{"compound": "WSeTe", "system": "sheet, two layers, turned 180°, Te over a hollow", "method": "BLYP", "calculated lowest direct bandgap [eV]": 0.802}